Simulation summary

B3LYP-D4/C-PCM with no outer waters gives [Zn(C4H4O5)(H2O)5] (solvent: water) (octahedral, singlet, ligand bound by 1 carboxyl O, protonated at alcohol O; ligand, in any protonation state: L-malate) a highest harmonic vibrational frequency of 3828 cm⁻¹.
B3LYP-D4/C-PCM with no outer waters gives [FeF3(H2O)3] (solvent: water) (geometry: octahedral, multiplicity: 6) a highest harmonic vibrational frequency of 3822 cm⁻¹.